Simulation summary

compound & system & theory & remark & free holes per dopant \\
\hline
Tl-doped Si$_3$Ge (P-4m2, 6.25% of Ge sites substituted, 7.5×10²⁰ cm⁻³) & ordered alloy, neutral dopants in a periodic supercell, undoped r2SCAN lattice parameters, without SOC & DFT (r2SCAN) & not checked against measurements & 1 \\
InP (F-43m) with Hg on 3.12% of the In sites (6.1×10²⁰ cm⁻³) & periodic array of neutral dopants, at the undoped r2SCAN+rVV10 lattice, no spin-orbit coupling & LAK on r2SCAN geometries & not checked against measurements & 1 \\